Computed values

DFT (r2SCAN) gives orthorhombic CuBaSO [Pmmm, orthorhombic] (+0.75% [001] uniaxial strain) an a of 4.125 angstrom, a unit cell dimension b of 4.354 angstrom, a c of 4.485 angstrom, a mass per unit volume of 5.132 g cm⁻³, a mean NN distance of 2.399 angstrom and a smallest first-neighbour distance of sulfur of 2.177 angstrom.

DFT (PBEsol) predicts that IrSn2 [Fm-3m] (+1.5% biaxial strain in the (110) plane) has a D(E) averaged from about 0.2 eV below to about 0.2 eV above E_F of 0.433 states/eV per atom, an average Fermi velocity of 7.336 10⁵ m/s, an elastic strain energy of 3.598 meV per atom and a half-trace of the in-plane stress tensor (compression negative) of 2.178 GPa.